Computed values

crystal, space group, case, experiment, method, result
AgPtPS2, P21/c, element: S, -, BSE on r²SCAN, depth of the S K edge's first peak under the conduction band by the Bethe-Salpeter equation 0.1 eV; linear dichroism of the S K edge 0.26 Mb
theta-Al₂O₃, -, temperature: 300, "Al2O3 (sapphire, R-3c): thermal conductivity 0.42 W/(cm K) (single crystal, along c)", HSE06 hybrid DFT, lattice thermal conductivity along c at 300 K by the Boltzmann equation in HSE06 33.75 W/(m K)